Compound	Symmetry	System	Theory	Remark	Result
Ba3Zr2PbO9	P-3m1	-	PBEsol	-	E_form -2.9 eV/atom
ZnSnSe	P3m1	-	HSE06	-	Debye temperature (elastic) 221.9 K
B19 VPt	-	-1.6% uniaxial strain along [010]	r²SCAN	-	electronic density of states near the Fermi level (within about 0.2 eV) 0.958 states/eV per atom; ⟨v_F⟩ 3.319 10⁵ m/s; elastic strain energy 6.081 meV atom⁻¹; axial stress under uniaxial loading (tensile positive) -8.646 GPa
PbSnSSe	Pmm2	-	LDA	-	K_0 52 GPa
Al3As2P	P3m1	-	PBEsol	-	computed energy gap 1.3 eV
PtPd3	P-6m2	-	HSE06	doubtful: it includes the strain energy of another functional's geometry	E_form 0.0 eV/atom
HfZrGeN	P-6m2	on the lattice of HfZrSnN	LDA	-	computed energy gap 0.0 eV
Cd3SnSe4	I-42m	-	mBEEF	-	atomic volume 31 A^3/atom
Ca2MgTe3	P-3m1	-	r²SCAN+D4	-	atomic volume 30 A^3/atom
Y4Te3S4	C2/m	+3.6% shear strain between [100] and [010]	r²SCAN	-	frequency of the lowest Γ-point optical mode (negative values denote imaginary frequencies) 14.27 cm-1; average electronic part of the relative permittivity 7.442; n_avg (long-wavelength limit, mean over directions) 2.728
Na3HgF6	R3	at 4 GPa	optPBE-vdW	-	atomic volume 14 A^3/atom
In3Al4P7	R3m	+3.6% uniaxial strain along [1-100]	HISS	-	computed energy gap 2.1 eV
LaPd4Au	Cmmm	-	HSE12s+SOC	-	computed energy gap 0.0 eV
In2AlGaN3As	Cm	-	rSCAN	-	electronic density of states near the Fermi level (within about 0.4 eV) 0.116 states/eV per atom
NbMn4Cd	F-43m	on the lattice of NbMn4In	rSCAN	-	computed energy gap 0.0 eV
Sr2PtAuN	P4/mmm	-	r²SCAN	-	E_form -0.8 eV/atom
CuGa3P2S2	P-4m2	-	r²SCAN	-	crystallographic density D_x 4.258 g/cc; mean nearest-neighbour distance 2.322 Å; lattice parameter along the a axis 3.805 Å; lattice parameter c 10.74 Å; mean bond length between the Ga site and its 4 nearest neighbours 2.339 Å
YMoGe	P4/nmm	-	r²SCAN	without LO-TO splitting	top zone-centre optical mode 253 cm-1
Cu2ZnSiS3Se	Cm	-	PET-MAD-S 1.6+D3(BJ) (machine-learned potential)	-	VRH shear modulus G 32.07 GPa; Hill-averaged Young's modulus 85.07 GPa; Voigt-Reuss-Hill Poisson ratio ν_VRH 0.326; v_L (polycrystal) 5.267 km s⁻¹; polycrystalline shear wave velocity 2.675 km s⁻¹; Debye temperature (elastic) 338.6 K
SnGe5C2	R3m	-	PBEsol	-	frequency of the lowest Γ-point optical mode (negative values denote imaginary frequencies) 48.41 cm-1
LaTaSi3	P63/mmc	-	r²SCAN	-	phonon-limited in-plane resistivity ρ_ab at room temperature 56.19 μΩ cm; phonon contribution to the c-axis resistivity at room temperature 38.07 μΩ cm; λ_e-ph 0.630; electronic mean free path at room temperature 5.374 nm
SrCaAgAs	F-43m	-	PBEsol	-	VRH shear modulus G 27.32 GPa; Hill-averaged Young's modulus 68.32 GPa; C11 94.28 GPa; C12 21.27 GPa; C44 22.47 GPa; Voigt-Reuss-Hill Poisson ratio ν_VRH 0.250
antiperovskite manganese copper nitride	Pm-3m	-	MACE-MPA-0 (machine-learned potential)	not the ground state	E_form -0.2 eV/atom
MnFe2Al3	Cmmm	-	PBEsol	-	K_0 145 GPa